Within WC, In3Ga2P2As3 (space group C2) (remark: doubtful: the gap is so narrow that the bands may be inverted) is found to have a hole effective mass (harmonic mean over directions) of 0.059 m_0.
MgO (space group Fm-3m) (+1.6% uniaxial strain along [110], other dimensions held) was studied in HSE, where its calculated VBM–CBM gap equals 6.3 eV. Experimentally, unstrained MgO (Fm-3m) has a band gap of 7.8 eV (direct).